First-principles data

crystal & symmetry & system & method & Ga's acceptor level above the valence-band top [eV] & defect's deepest level, from the nearer band edge [eV] \\
\hline
Be1 Ge1 N2 & P21, monoclinic & Ga_Ge defect & r2SCAN, against HSE06's band edges & 0.44 & 0.44 \\